AM05 gives Ti$_2$C in P$\bar{3}$m1, #164 an average DOS within approximately ±0.2 eV of the Fermi level of 0.745 states/eV per atom.

OFR2 gives CdPbPAs in R3m, #160 an average DOS within approximately ±0.2 eV of the Fermi level of 0.149 states/eV per atom.